{"formula": "NaMgAs (sodium magnesium arsenide)", "sg": "P4/nmm, tetragonal", "case": "-1.5% uniaxial strain along [100]", "xc": "PBEsol+SOC", "calculated direct gap E_g,dir [eV]": 0.914}